At the r²SCAN+rVV10 level, polar Pca2₁ HfO2 with cation-site fractions of 3.12% Sc and 3.12% P (relaxed lattice parameters and positions (zero stress), one Hf30ScPO64 SQS, no configurational averaging) (remark: not checked against measurements) shows a mean optical dielectric constant of 4.66.
At the r²SCAN+rVV10 level, Ho-doped monoclinic Hf0.5Zr0.5O2 (P21/c) with Ho on 18.8% of cation sites and charge-compensating vacancies on 4.69% of O sites (relaxed lattice parameters and positions (zero stress), one Hf13Zr13Ho6O61 SQS, no configurational averaging) (remark: not checked against measurements) shows a mean optical dielectric constant of 4.53.
At the DFT (PBEsol) level, P21/c monoclinic ZrO2 with cation-site Sc (3.12%) and anion-site H (1.56%) (relaxed lattice parameters and positions (zero stress), one Zr31ScO63H SQS, no configurational averaging) (remark: not checked against measurements) shows a mean optical dielectric constant of 5.30.
At the DFT (PBEsol) level, monoclinic (P21/c) Hf0.5Zr0.5O2 with Ba on 6.25% of the cation sites and W on 6.25% of the cation sites (stress-free, one quasi-random Hf14Zr14Ba2W2O64 cell) (remark: not checked against measurements) shows a mean optical dielectric constant of 5.19.